Crystal & Symmetry & Functional & Energy spacing of the two uppermost valence bands [eV] \\
\hline
rhombohedral AuRb$_3$S$_2$ & No. 167 & r2SCAN+rVV10 & 0.00 \\